Q: What does DFT (r2SCAN) give for the (331) surface of AgInS2 (Fd-3m) (remark: may be polar)?
A: The surface energy σ is 0.58 J m⁻².

Q: What does r2SCAN+rVV10 give for Ni3InP5 (P212121, No. 19)?
A: The magnetic moment per atom is 0.00 μB/atom.

Task: estimate the DFT (r2SCAN) result for YScO2 (0001) (R-3m, No. 166).
Answer: electron work function 3.58 eV

Task: estimate the r2SCAN+U result for SrTi3O4 (Immm, No. 71).
Answer: largest local moment 0.59 μB and spontaneous magnetization 0.00 T